DFT results

r2SCAN+rVV10 gives initially bare anatase TiO2(101), after adsorbing 5.2 HF per nm² (1.16 nm² cell) a mean Bader charge before modification of surface Ti bonded to 1 F of the added atoms of 2.30 e, a mean Bader charge of surface Ti bonded to 1 added F, after modification of 2.42 e, an avg. Ti-O back bond length, surface before modification, intact bonds, surface Ti with 1 added F of 1.912 Å and an average backbond length to O after the modification for surface Ti bound to 1 of the added F (intact backbonds only) of 1.968 Å. r2SCAN meta-GGA gives a free-standing 0.51 nm thick (111) film of CoSi (P213, no. 198) (Co-terminated upper face with the next Si layer 0.71 Å below the cut, dissimilar lower face, 8 atomic layers) (remark: a lower magnetic state may have been missed; magnetic here, unlike the bulk, perhaps spuriously; functionals differ widely on its moments) a N(E_F) of 0.199 states/(eV atom). r2SCAN+rVV10 predicts that Rh single atom + V_S(top) in free-standing 1T-HfS2 monolayer (as-landed position, atom supplied from below) has a Bader charge of Rh of -0.40 e, a minimum Rh–S distance of 2.29 Å and a minimum Rh–Hf distance of 2.67 Å. PBEsol ΔSCF on r2SCAN+rVV10 geometries gives a C atom (bonded to 3 H and Si; one of 3 alike) of intact adsorbed trimethyl(pyrrolidino)silane on dried amorphous SiO2, with strained, exposed Si and 1.4 free OH per nm² (coverage 0.69 per nm²) (remark: its lab check passed, but had no case like this; one small patch, and a learned potential made the glass; the surface is metastable, as it has a lower form) a C 1s core-level binding energy (CLBE, from the surface's pre-adsorption vacuum level, aligned to one measured peak) of 290.40 eV. r2SCAN+rVV10 gives the reaction CF3C2H4SH → C3H4F3S* + H* (by C-H scission, with the H going to the surface's N) on pristine TiN(100) (surface cell area 1.16 nm²) (remark: this method missed its lab check on barriers) an activation barrier from the adsorbed state of 0.88 eV and an energy of the transition state with respect to the separated reactants of -0.11 eV. optB88-vdW//rev-vdW-DF2 gives loss of one H atom from adsorbed CH2CH to the surface, forming CH2C* and H*, on Si-terminated TiSi2 (C54) (111) (remark: not checked against measurements) a surface reaction energy ΔE, each adsorbate in its own cell of 0.30 eV. transition-state theory on HSE06-D3(BJ)//r2SCAN+rVV10 gives the etch step (*Si)2SiF2 → the surface without it + SiF2(g) (SiF2 leaving; once the site has reacted with 1 F2) on Si(111), with one F on each top Si atom (1.15 nm² cell) (remark: r2SCAN+rVV10 missed its lab check on barriers; a lower path may exist; an adsorbed atom starts beneath the surface; the products lie above the transition state) a log10[k(25 °C)/s⁻¹] for crossing the barrier of -24.8, a log10[k(250 °C)/s⁻¹] for crossing the barrier of -7.5 and a log10[k(600 °C)/s⁻¹] for crossing the barrier of 1.7. RPBE//rev-vdW-DF2 predicts that the reaction CH2CC* → CH2C* + C* on Mo/N-terminated β-Mo2N(001) (remark: not checked against measurements; the program warned about an electronic state) has a surface reaction energy ΔE, each adsorbate in its own cell of -0.61 eV.